DFT results

Crystal & Space group & Theory & Remark & Result \\
\hline
hexagonal LaKO$_{2}$ & P6$_{3}$/mmc & WC & doubtful & directionally averaged hole effective mass (harmonic mean) 1.762 m_e \\
monoclinic SnPbCa$_{2}$O$_{6}$ & P2$_{1}$/c & r2SCAN+rVV10 & doubtful & directionally averaged hole effective mass (harmonic mean) 2.053 m_e \\
Cs2AcLaSe4 & P2/m & r2SCAN+SOC & - & directionally averaged hole effective mass (harmonic mean) 0.646 m_e \\
monoclinic BaSrO$_{4}$ & C2/m & MVS & - & directionally averaged hole effective mass (harmonic mean) 2.922 m_e \\
monoclinic CdCaSrTeO$_{6}$ & Cm & r2SCAN & - & directionally averaged hole effective mass (harmonic mean) 1.412 m_e \\
rhombohedral AlYCO & R$\bar{3}$m & LDA & - & directionally averaged hole effective mass (harmonic mean) 0.408 m_e \\
monoclinic Sc$_{3}$K$_{3}$Se$_{2}$STe$_{3}$ & Cm & r2SCAN & - & directionally averaged hole effective mass (harmonic mean) 0.367 m_e; maximum phonon frequency at Γ (simulation cell) 273.0 cm-1; mixing energy relative to KScSeTe and KScSTe in the R3m structure 0.741 meV atom⁻¹ \\
monoclinic BiLaK$_{2}$Se$_{4}$ & P2/m & PBEsol & doubtful & directionally averaged hole effective mass (harmonic mean) 0.860 m_e \\
monoclinic gallium orthovanadate (GaVO$_{4}$) & C2/m & r2SCAN & doubtful: two programs disagree under PBEsol & directionally averaged hole effective mass (harmonic mean) 2.028 m_e \\
tetragonal In$_{4}$RbI$_{5}$ & I4/m & PBEsol & - & directionally averaged hole effective mass (harmonic mean) 0.453 m_e; VRH shear modulus G 6.06 GPa; E$_{Hill}$ 16.17 GPa; elastic modulus C$_{11}$ 36.00 GPa; elastic modulus C$_{12}$ 9.74 GPa \\
trigonal Al$_{2}$Ga$_{3}$BAs$_{6}$ & P3m1 & r2SCAN & - & directionally averaged hole effective mass (harmonic mean) 0.141 m_e \\
ZnGa2STe3 & P1 & mBJ & doubtful & directionally averaged hole effective mass (harmonic mean) 0.383 m_e \\
rock-salt caesium fluoride & - & r2SCAN & - & directionally averaged hole effective mass (harmonic mean) 1.966 m_e \\
Ba4BiCl5 & Immm & r2SCAN+D3(BJ)-ATM & - & directionally averaged hole effective mass (harmonic mean) 0.585 m_e \\
rhombohedral NaAsTe$_{2}$ & R3m & LDA & - & directionally averaged hole effective mass (harmonic mean) 0.514 m_e \\
Ga2SeSTe & Cc & WC & doubtful & directionally averaged hole effective mass (harmonic mean) 0.475 m_e \\
monoclinic Cd$_{3}$MgTe$_{3}$Se & Pm & PBEsol & - & directionally averaged hole effective mass (harmonic mean) 0.257 m_e; VRH shear modulus G 13.07 GPa; E$_{Hill}$ 35.50 GPa; maximum phonon frequency at Γ (simulation cell) 260.1 cm-1; VRH Poisson's ratio 0.359; longitudinal wave velocity of the polycrystalline aggregate 3.351 km s⁻¹ \\
Mg2Cd2SSe2Te & Amm2 & TM & - & directionally averaged hole effective mass (harmonic mean) 0.391 m_e \\
YScCO & P63mc & PBEsol & - & directionally averaged hole effective mass (harmonic mean) 1.060 m_e; VRH shear modulus G 65.03 GPa; E$_{Hill}$ 169.3 GPa; elastic modulus C$_{11}$ 231.1 GPa; elastic modulus C$_{12}$ 91.45 GPa \\
trigonal ZnHg$_{2}$SnTe$_{4}$ & P3m1 & r2SCAN & doubtful: the gap is so narrow that the bands may be inverted & directionally averaged hole effective mass (harmonic mean) 0.229 m_e \\
monoclinic PdCsCl$_{3}$ & C2/m & PBEsol & - & directionally averaged hole effective mass (harmonic mean) 2.750 m_e; VRH shear modulus G 3.06 GPa; E$_{Hill}$ 8.25 GPa; VRH Poisson's ratio 0.345; longitudinal wave velocity of the polycrystalline aggregate 1.905 km s⁻¹ \\
tetragonal Ca$_{2}$LiPSe & P4/mmm & r2SCAN & - & directionally averaged hole effective mass (harmonic mean) 0.381 m_e \\
rhombohedral Hg$_{2}$Cd$_{2}$MgS$_{5}$ & R3m & BEEF-vdW & - & directionally averaged hole effective mass (harmonic mean) 0.237 m_e \\
K2PbGeBr6 & R3 & PBEsol+D3 & - & directionally averaged hole effective mass (harmonic mean) 0.341 m_e \\